formula & space group & system & method & remark & result \\
\hline
germanium monoselenide & - & freestanding sheet, +3% in-plane biaxial strain & DFT (PBEsol) & - & energy relative to the unstrained cell 13.31 meV/atom; mean in-plane stress, positive in tension 1.652 N/m \\
ZrGeSi$_{2}$O$_{8}$ & C2/m & +1.6% (001) biaxial strain & GLLB-SC & - & calculated smallest direct gap 5.656 eV \\
Ba$_{2}$Sn$_{2}$Se$_{3}$S & I4/mmm & under an applied pressure of 1 GPa & DFT (PBE) & - & volume 31.8 Å³/atom \\
lithium fluoride & Fm$\bar{3}$m & - & DFT (PBE) & doubtful & hole mass (harmonic mean over directions) 2.321 m_e \\